First-principles data

| formula | symmetry | case | theory | remark | result |
|---|---|---|---|---|---|
| a 3-atom Rh cluster on bare β-Si3N4(0001) | - | lowest heaped or upright form | r2SCAN+rVV10 | an atom lies within the surface; the surface is metastable, as it has a lower form | shortest intracluster Rh–Rh distance 2.47 Å; shortest adsorbate–N(surface) distance 2.00 Å; net Bader charge of the cluster 0.10 e; cluster net spin magnetic moment from Hirshfeld analysis 0.0 Bohr magnetons; energy to detach the cluster from the support with its shape held frozen (positive if bound) 9.39 eV |
| cleavage of CH₃C(O)CHCCH₂* into CH₃CO* and CH₂CCH* on IrSi(011) terminated by Si (axis convention b < a < c) | - | - | r2SCAN+rVV10//rev-vdW-DF2 | the same calculation in rev-vdW-DF2 missed its lab check | activation barrier relative to the adsorbed reactant 0.66 eV; E_TS − E(gas-phase reactant) -2.65 eV |
| in-plane diffusion of C in the Σ3 (111)/[11̄0] symmetric tilt GB of BCC Nb | - | - | r2SCAN meta-GGA | this method missed its lab check; a lower structure of the clean boundary exists | migration activation energy E_m of the C interstitial along [11̄0] 1.34 eV; migration activation energy E_m of the C interstitial along [112̄] 1.39 eV |
| the gas-phase ion-pair formation e⁻ + CF3CF=CHF → CF3CCHF⁺ (rearranged) + F⁻ + e⁻ | - | parent molecule: (Z)-1,2,3,3,3-pentafluoropropene | ωB97M-V//ωB97X-D3(BJ) | not checked against measurements | thermochemical threshold at 0 K 9.59 eV |
| structurally rearranged fluorine-bearing amorphous Al₂O₃ that has adsorbed 3.6 HF molecules per square nanometer | - | A = 1.11 nm² per surface cell | r2SCAN+rVV10 | a rebuilt layer, which a real surface needn't reach; one patch of a glass that a learned potential made | avg. Bader partial charge, added F on 1 Al -0.88 e; mean F-Al bond distance for added F coordinated to 1 Al 1.677 Å |
| Sb substituting for Si at the coincidence interface of B20 CoSi(001) with Ta-terminated WC-type TaN(0001) | - | one solute atom per 1.54 nm², matched at 8:21 surface cells, rotated by 0°, TaN strained by -0.5% and -1.5% | DFT (PBEsol) | the same calculation in r2SCAN missed its lab check; an idealized interface, with no sites tried inside the TaN; the interface was relaxed in a higher electronic state; the conductor would break within itself first | ΔW_sep per solute atom (Rice-Wang), solute on the TaN fracture surface, negative for embrittlement -0.86 eV |
| bare Cu(111) | - | reaction F* + H* → HF (ligand's removal by adsorbed hydrogen; following HF → F* + H*), 0.88 nm² cell | transition-state theory on r2SCAN+rVV10 | not checked against measurements | log₁₀ of the first-order rate constant for barrier crossing at 100 °C, in s⁻¹ -2.9; log₁₀ of the first-order rate constant for barrier crossing at 200 °C, in s⁻¹ 0.7; log₁₀ of the first-order rate constant for barrier crossing at 300 °C, in s⁻¹ 3.1; log₁₀ of the first-order rate constant for barrier crossing at 400 °C, in s⁻¹ 4.8 |
| Rh(C2H4)2Cp adsorbed on Rh(211) | - | - | detailed balance with unit sticking on optB88-vdW//rev-vdW-DF2 | the same calculation in rev-vdW-DF2 missed its lab check on binding energies; some starts fell apart, so it may be short-lived | log10(k_d/s⁻¹) for desorption at 200 °C -12.2; log10(k_d/s⁻¹) for desorption at 300 °C -6.8; log10(k_d/s⁻¹) for desorption at 400 °C -3.0 |
| a-SiO₂ slab with 4.1 surface OH per nm² | - | reaction O-H* + Ta(NMe2)5 → O-Ta(NMe2)4* + HNMe2 (Ta(NMe2)5 = pentakis(dimethylamido)tantalum) at a full inhibitor layer of bis(dimethylamino)dimethylsilane (bound by SiMe2(NMe2)2 + H* → SiC4H12N* + C2H7N; 2.1 per nm²), less one molecule per cell,, 1.45 nm² supercell, gas pressure 10 Pa | transition-state theory on r2SCAN+rVV10 | not checked against measurements; one patch of a glass that a learned potential made; the reference layer relaxed to a lower form; the slab has a lower form; with estimated vibrations | log10 of the net turnover frequency in s⁻¹ at 150 °C, neglecting competing reactions 2.7; log10 of the net turnover frequency in s⁻¹ at 250 °C, neglecting competing reactions 1.9; log10 of the net turnover frequency in s⁻¹ at 350 °C, neglecting competing reactions 1.4 |
| the gas-phase dissociative electron attachment e⁻ + SeO2Cl2 → SeO2Cl + Cl⁻ | - | - | r2SCAN-D4//ωB97X-D3(BJ) | not checked against measurements | thermochemical threshold at 0 K -1.64 eV |
| gaseous Cu(dmamp) | - | dmamp: 1-dimethylamino-2-methyl-2-propoxo | ωB97M-V//PBE0-D3(BJ) | - | ground-state spin multiplicity (2S+1) 1 |
| h-BN monolayer, free-standing, with a 21.8° tilt grain boundary of 5- and 7-membered rings with like-atom N-N bonds, and one Al atom | - | at the saddle point for penetration through the sheet | r2SCAN+rVV10 | the highest hop lies on one face, not in the crossing | vertical displacement from the sheet midplane, upward positive 2.29 Å; Bader effective charge of Al, positive for electron loss 0.48 e; Hirshfeld spin population of Al, N↑ − N↓ 0.42 Bohr magnetons; net spin magnetization 1 Bohr magnetons; nearest-neighbor Al–N distance 2.10 Å; deformation energy, E_def, of the 2D sheet 0.72 eV |
| freestanding (1̄01)-oriented monoclinic ZrO₂ (P21/c) thin film with a thickness of 8 cation layers | - | 1 HF(ads) per side per cell, cell area 35 Å² | r2SCAN+rVV10 | not checked against measurements; sensitive to the arrangement of H; the k-mesh can miss a band edge | χ (bulk CBM, two-surface average) 3.47 eV |
| NiSi | Pnma | freestanding 0.67 nm thick membrane with (010) surface orientation, made, slab of 4 atomic layers, ordered F adlayer (3.5 atoms/nm²) on the top surface, 300 K, transport along [001] | RPBE on rescaled r2SCAN geometries | not checked against measurements | width-normalized ballistic conductance 3.00 G₀/nm; Sharvin conductance per unit area 0.343 ×10¹⁵ S/m²; area-normalized ballistic conductance relative to bulk 0.699; electrical conductivity normalized to the bulk value for the same constant relaxation time 0.346; ballistic conductance normalised by that of the bare film for the same transport direction 0.751 |
| a Ge dangling bond (backed by three Si) with added H near the interface of SiO2 on relaxed Si0.75Ge0.25(001) | - | 0.6 Å into the Si0.75Ge0.25 from interface 2 | r2SCAN meta-GGA | one site in one model; a lower structure may be missing; the same calculation in HSE06 missed its lab check | passivation energy ΔE_pass w.r.t. molecular H₂ at E_F − E_VBM = E_g/2 in Si₀.₇₅Ge₀.₂₅ (< 0 if exothermic) -0.83 eV |
| TiO₂(001) (anatase, hydroxylated, terminal OH at 4.7 nm⁻²) | - | C atom (in C9H21O3Ti; bonded to H, O and 2 C; one of 3 alike) of the adsorbed product of the step O-H* + Ti(OiPr)4 → O-Ti(OiPr)3* + iPrOH, adsorbed at an areal density of 0.78/nm² | PBEsol ΔSCF on r2SCAN+rVV10 geometries | its lab check passed, but had no case like this; the real surface's full reconstruction is left out; the product may have lower forms | carbon 1s ionisation energy referred to the adsorbate-free surface's vacuum level after calibration against a single measured line 291.31 eV |
| Ni2Al3 | P-3m1 | Ni-Al divacancy | RPBE | the same calculation in r2SCAN missed its lab check on diffusion in compounds; a lower path may exist | migration barrier in the basal plane 1.33 eV; sum of defect formation energy and basal-plane migration barrier, stoichiometric crystal at 300 °C 4.10 eV; diffusion barrier within the basal plane with the lowest metastable state along the pathway as the energy zero 0.99 eV; activation energy for migration along [001] 1.35 eV; E_a of diffusion along [001], formation energy included, stoichiometric material at 300 °C 4.12 eV |
| conversion of Ni(CH₃N(CH₃)CH₂CHN(CH₃)CH₃)Cl₂* to NiCl₂* plus CH₃N(CH₃)CH₂CHN(CH₃)CH₃* on the NiSi₂(111) slab terminated by silicon | - | - | harmonic transition-state theory on optB88-vdW//rev-vdW-DF2 | the same calculation in rev-vdW-DF2 missed its lab check on barriers; the path may rise further; only an estimate, as no saddle converged | log10 of the rate constant of the forward reaction in s⁻¹ at 200 °C 12.2; log10 of the rate constant of the forward reaction in s⁻¹ at 300 °C 12.2; log10 of the rate constant of the forward reaction in s⁻¹ at 400 °C 12.2; log10 of the reverse rate constant in s⁻¹ at 300 °C, per site at unit coverages -1.8 |
| amorphous Ga2O3 | - | O atom (bonded to 3 Ga; 2.32 Å from the defect) at an O vacancy holding one H (charge -1; as H on metal; the missing O was bonded to 4 Ga; nearest metals Ga at 1.2 Å, Ga at 1.5 Å, Ga at 3.2 Å, Ga at 3.4 Å and Ga at 3.4 Å) | HSE06 on r2SCAN geometries | such values missed their lab check; a learned potential made the glass; metals trap two of the electrons, and in HSE06 such forms are almost never as stable as charge +1 | C_Q(¹⁷O) 2.58 MHz |
| the gas-phase reaction TaCl3(NH2)2 → TaCl2(NH2)2 + Cl | - | - | CCSD(T)//PBE0-D3(BJ) | - | enthalpy of bond dissociation at 298 K 389.8 kJ mol⁻¹ |
| an isolated pair of neutral Be and Sc atoms | - | lowest electronic state found, relative to the separate atoms | scalar-relativistic ωB97M-V | not checked against measurements | two-body interaction energy at 0.7 Å separation 96.09 eV; two-body interaction energy at 0.8 Å separation 60.22 eV; two-body interaction energy at 0.9 Å separation 37.52 eV; two-body interaction energy at 1 Å separation 23.69 eV; two-body interaction energy at 1.1 Å separation 15.43 eV; two-body interaction energy at 1.2 Å separation 10.53 eV |
| a-InGaZnO₄ obtained at a quenching rate of 270 K ps⁻¹ | - | O atom (bonded to 2 In and 1 Ga; to 3 In and 1 Ga without the defect; 2.19 Å from the defect) at an O vacancy (charge 0; the missing O was bonded to 2 In and 1 Ga; nearest metals Ga at 1.1 Å, In at 2.0 Å, In at 3.0 Å, Zn at 3.2 Å and In at 3.6 Å) | r2SCAN meta-GGA | such values missed their lab check; a learned potential made the glass; includes a lasting rearrangement of the glass | C_Q(¹⁷O) 4.70 MHz; EFG asymmetry parameter η 0.31 |
| amorphous In2O3 | - | In atom (bonded to 6 O; 2.87 Å from the defect) at an O vacancy holding two H (charge 0; as two H on metals; the missing O was bonded to 4 In; nearest metals In at 2.0 Å, In at 2.2 Å, In at 2.3 Å, In at 2.6 Å and In at 3.7 Å) | HSE06 on r2SCAN geometries | such values missed their lab check, which had only other elements; a learned potential made the glass | ¹¹⁵In NMR quadrupolar coupling parameter C_Q 162 MHz |
| bilayer InSe (parallel, AbbA BccB stacking) | - | under -4% biaxial strain, stacking listed bottom to top, anions in uppercase | rev-vdW-DF2 | not checked against measurements; sensitive to the choice of valence shells | vdW gap d_vdW (atomic plane to atomic plane) 3.080 Å |
| clean (100) surface of TiN | - | reaction Mo(PhEt)2 → C16H19Mo* + H* (by C-H scission, on the surface's metal atoms; Mo(PhEt)2 = bis(ethylbenzene)molybdenum) at a full inhibitor layer of butanethiol (bound by BuSH → C4H9S* + ½ H2; 5.6 per nm²), 1.78 nm² supercell, gas pressure 10 Pa | transition-state theory on rev-vdW-DF2//r2SCAN+rVV10 | not checked against measurements; from a constrained structure, not a true saddle; its electronic state is in doubt; the inhibitors move aside, over an unknown barrier; the reference layer relaxed to a lower form; with estimated vibrations | Arrhenius E_a of the reaction from the adsorbed state at 250 °C 4.54 eV; base-10 logarithm of the unimolecular rate constant from the adsorbed state in s⁻¹ at 250 °C -30.9 |
| TiSi | Pnma | isolated [001] nanowire with a diameter of 0.55 nm, made, 8-atom Ti₄Si₄ repeat unit | RPBE on rescaled r2SCAN geometries | - | maximum atomic magnetic moment 0.69 Bohr magnetons; minimum local magnetic moment (negative if antiparallel to the largest) -0.04 Bohr magnetons; summed site magnetic moments Σm_i per 8-atom cell 1.65 Bohr magnetons |
| the reaction NbCp(CO)4(g) + 11/3 SiH2I2(g) → NbSi2(s) + 5/3 SiI4(g) + 5/3 CH3CCH(g) + 4 CO(g) + 5/2 H2(g) + 2/3 HI(g) | - | - | CCSD(T) with measured sublimation enthalpies and rev-vdW-DF2's formation energy of the solid | - | heat of reaction at 298 K (ΔH) 2.49 eV |
| H₂S adsorbed on monolayer MoS₂ (freestanding) | - | 0.72 intact molecules per nm² | r2SCAN+rVV10 | not checked against measurements | adsorption energy, negative when adsorption is favourable -0.16 eV |
| isolated Pd⁰–W⁰ atom pair | - | lowest electronic state found, head-on collision, vs. center-of-mass energy | scalar-relativistic LDA | not checked against measurements; lacks spin-orbit coupling, which matters here | distance of closest approach at 1 eV 1.773 Å; distance of closest approach at 3 eV 1.712 Å; distance of closest approach at 10 eV 1.580 Å; distance of closest approach at 30 eV 1.400 Å; distance of closest approach at 100 eV 1.169 Å |
| hydroxylated monoclinic HfO₂(1̄11) with terminal and bridging OH densities of 2.3 and 2.3 nm⁻² respectively | - | band of the torsion of OH bonded to Hf (mixed with the Hf-O stretch of OH bonded to Hf; one mode per cell) at the reacting site before the step OH* + aniline → NHPh* + H2O, A_cell = 1.3 nm² | r2SCAN+rVV10 | not checked against measurements | surface-normal component of the infrared intensity per cell 61 km/mol |
| bond scission of adsorbed CH₃ that gives CH₂* and H* on molybdenum (321) | - | - | optB88-vdW//rev-vdW-DF2 | the same calculation in rev-vdW-DF2 missed its lab check | activation barrier relative to the adsorbed reactant 0.82 eV |
| alpha-quartz GeO₂ | P3₁21 | boron atom occupying a germanium lattice site | r2SCAN with HSE06 band edges + a polaron self-interaction correction | the host's gap may be too narrow; the carriers probably lie mostly on the host's atoms; this method missed its lab check | (0/-1) thermodynamic transition level above the valence band edge 2.52 eV; (0/-1) thermodynamic transition level below the conduction band edge 2.96 eV |